First-principles data

## bare W(110) surface, surface W atom (bonded to 10 W, and to Ga of the adsorbate; level with the adsorbate-free surface's top heavy atom; one of 3 alike) beside reacted GaMe3 (split into CH3Ga (on W) and 2 × CH3 (on W)), at a coverage of 0.88/nm²
PBEsol ΔSCF on r2SCAN+rVV10 geometries results
remark: its lab check passed, but had no case like this; other products may be lower
W 4f7/2 binding energy (referenced to the Fermi level, calibrated to one measured line): 31.04 eV
W 4f7/2 chemical shift referenced to the substrate's own W 4f7/2 line: -0.35 eV